Relaxed structures from a DFT study of a free-standing (101) film of 8 cation layers cut from polar orthorhombic (Pca21) Hf0.5Zr0.5O2; polar axis c, Hf and Zr in alternate planes, with 4 H2O taken up on each face and 1 × (H⁺ taken off on the positive face and H⁺ added on the negative face) per 37 Å² cell

They can include metastable forms, forms that only their symmetry keeps from distorting, and reference structures, such as a clean host or a free molecule. Many lattices were held, and may come from another functional. Learned potentials proposed many of the starting structures, and made any amorphous part.

A film (16 H, 8 Hf, 40 O and 8 Zr atoms), relaxed in r2SCAN+rVV10:
72
Lattice="5.0387 0 0 0 7.3042 0 0 0 34.1" pbc="T T F"
H 4.473 3.551 7.023
H 1.121 0.497 7.337
O 3.759 2.974 7.331
H 2.92 3.488 7.296
H 1.446 5.309 7.626
O 1.4 4.361 7.867
O 1.452 7.212 8.019
H 4.018 1.172 8.706
H 4.065 3.23 8.922
H 3.316 5.971 9.108
O 4.303 0.876 9.58
O 4.335 3.521 9.838
O 2.703 5.816 9.836
O 1.996 2.201 9.898
Zr 1.276 4.113 9.887
Hf 1.246 0.292 10.007
O 0.34 5.869 10.714
Zr 3.626 2.157 11.41
O 2.644 0.177 11.703
O 2.34 3.987 11.688
O 0.343 1.234 11.8
Hf 3.698 5.595 11.839
O 4.742 3.874 12.445
Zr 1.342 0.326 13.397
O 2.763 2.064 13.416
O 4.654 6.531 13.477
Hf 1.362 3.693 13.609
O 2.32 5.601 13.571
O 0.404 2.015 14.428
Zr 3.697 5.719 15.21
O 2.327 0.186 15.284
O 0.385 4.646 15.286
Hf 3.689 1.829 15.419
O 2.734 3.706 15.371
O 4.685 0.1 16.169
Zr 1.339 3.821 17.007
O 4.646 2.759 17.119
O 2.715 5.591 17.096
O 2.31 1.821 17.188
Hf 1.357 7.238 17.245
O 0.351 5.511 17.978
Zr 3.69 1.943 18.828
O 0.374 0.853 18.926
O 2.319 3.699 18.912
O 2.732 7.239 19.006
Hf 3.682 5.337 19.053
O 4.692 3.617 19.806
Zr 1.326 0.049 20.638
O 2.677 1.825 20.721
O 2.24 5.362 20.762
O 4.629 6.237 20.768
Hf 1.357 3.452 20.908
O 0.31 1.725 21.646
Zr 3.557 5.493 22.408
O 2.377 7.256 22.476
O 2.872 3.529 22.589
O 0.417 4.517 22.56
Hf 3.607 1.614 22.683
H 0.445 3.914 23.326
H 0.583 7.14 23.416
O 4.656 7.134 23.516
O 0.036 2.501 24.277
H 0.964 2.088 24.375
O 2.431 1.596 24.578
O 3.14 5.493 24.701
H 2.363 0.672 24.844
H 3.888 6.095 24.877
H 4.72 2.689 25.162
H 3.189 4.694 25.283
H 2.857 2.528 25.61
O 3.307 3.275 26.188
H 2.95 3.217 27.077

A film (16 H, 8 Hf, 40 O and 8 Zr atoms), relaxed in r2SCAN+rVV10:
72
Lattice="5.0387 0 0 0 7.3042 0 0 0 33.6" pbc="T T F"
H 2.325 4.038 6.983
H 0.454 0.667 7.458
H 2.586 1.616 7.702
H 4.358 4.631 7.736
O 0.224 4.995 7.702
O 2.591 0.636 7.778
O 2.584 3.546 7.769
H 3.563 0.419 7.946
H 0.084 5.972 7.858
O 0.05 0.276 8.241
H 4.073 3.096 8.854
Zr 1.515 4.111 9.51
O 4.651 3.175 9.632
O 2.746 5.816 9.556
Hf 1.509 0.171 9.767
O 2.266 2.109 9.879
O 0.384 5.827 10.418
O 0.338 1.056 11.364
Zr 3.696 2.199 11.362
O 2.341 4.019 11.428
O 2.75 0.168 11.526
Hf 3.737 5.615 11.498
O 4.711 3.893 12.276
Zr 1.33 0.302 13.127
O 2.7 2.086 13.213
O 4.671 6.521 13.235
O 2.318 5.615 13.332
Hf 1.361 3.742 13.374
O 0.332 1.99 14.074
Zr 3.694 5.724 14.947
O 2.314 0.197 15.032
O 2.723 3.707 15.136
O 0.378 4.638 15.059
Hf 3.684 1.827 15.183
O 4.682 0.104 15.923
Zr 1.346 3.833 16.776
O 2.719 5.594 16.848
O 4.656 2.754 16.864
O 2.308 1.823 16.953
Hf 1.361 7.235 16.993
O 0.355 5.514 17.746
Zr 3.699 1.94 18.577
O 0.37 0.849 18.668
O 2.331 3.708 18.681
Hf 3.694 5.342 18.827
O 2.729 7.226 18.756
O 4.706 3.617 19.575
Zr 1.317 0.034 20.375
O 2.674 1.812 20.442
O 4.625 6.236 20.527
O 2.222 5.357 20.559
Hf 1.388 3.437 20.659
O 0.31 1.728 21.384
Zr 3.545 5.5 22.226
O 2.353 7.283 22.201
O 2.903 3.497 22.284
Hf 3.618 1.571 22.402
O 0.409 4.437 22.487
H 1.077 4.875 23.061
H 0.569 7.134 23.188
O 4.64 7.109 23.229
H 0.195 3.306 23.434
O 4.956 2.495 24.002
O 2.517 5.398 24.125
H 1.457 1.686 24.219
O 2.41 1.495 24.387
H 2.474 6.29 24.493
H 4.491 2.895 24.776
H 2.654 2.195 25.034
H 2.937 4.416 25.113
O 3.276 3.63 25.722
H 3.373 3.96 26.617
